- La2InSi2 in C2/m: PBEsol ⟨d$_{NN}$⟩ (In site, 3-fold coordination) 2.638 Å